- Sc3Zr2 (C2/c): r2SCAN meta-GGA L* 80, a* 0.00, b* -1, chroma (C*ab) 1
- Al₂InPt₉ (#123): r2SCAN meta-GGA L* 84, a* -2, b* -2, chroma (C*ab) 3
- Ag₃Pd (#59): r2SCAN meta-GGA L* 78, a* 3, b* 1, chroma (C*ab) 4
- Ca₈InPd₂ (#12): r2SCAN meta-GGA L* 82, a* -1, b* 9, chroma (C*ab) 9
- La2YPdPt2Sn3 (Amm2): r2SCAN meta-GGA L* 76, a* 4, b* 2, chroma (C*ab) 4
- LaPt₄Zn₆ (#187): r2SCAN meta-GGA L* 86, a* 0.00, b* 9, chroma (C*ab) 9
- BaPt2ZnGa (I-4m2): r2SCAN meta-GGA L* 76, a* 3, b* 5, chroma (C*ab) 5
- PTaV (#189): r2SCAN meta-GGA L* 82, a* 0.00, b* 2, chroma (C*ab) 2
- CuPdRhTi (#47): r2SCAN meta-GGA L* 86, a* -2, b* 1, chroma (C*ab) 2
- HfTi₈ (#139): r2SCAN meta-GGA L* 76, a* 3, b* 1, chroma (C*ab) 3
- BaPdSn₂Zn (#129): r2SCAN meta-GGA L* 73, a* 5, b* 1, chroma (C*ab) 5
- BaAg2GaSn (P4/nmm): r2SCAN meta-GGA L* 82, a* 2, b* 6, chroma (C*ab) 7